With DFT (r2SCAN), we obtain for monoclinic Mg2 Pt2 Si1 Sn1 (P2₁/m) a ρ of 9.09 g/cm^3, a ΔE vs. competing phases of 47 meV atom⁻¹, an energy of cohesion of 4.50 eV atom⁻¹ and a total DOS at the Fermi energy of 0.29 per eV per atom.